formula & case & functional & remark & result \\
\hline
subsurface N_i beneath Al/Ni-terminated NiAl(110) & N coverage 10.0 atoms/nm² (7 per cell), most weakly bound atom at its most stable site 2.15–4.3 Å below the surface, the rest staying adsorbed & rev-vdW-DF2 & the layer reconstructs the surface, and other reconstructions may be lower & height of N above the clean surface's top atoms -2.15 Å; distance from N to the nearest Ni 1.86 Å; distance from N to the nearest Al 1.90 Å; distance from N to the nearest other N of the layer 3.50 Å; Bader charge of N -1.96 e \\
initially clean Ag(111) after adsorption of 6.9 O atoms per nm² & 0.86 nm² slab cell & rev-vdW-DF2//r2SCAN+rVV10 & a rebuilt layer, which a real surface needn't reach; r2SCAN+rVV10 missed its lab check on level shifts & work function 5.21 eV; change in work function from the unmodified surface 0.47 eV \\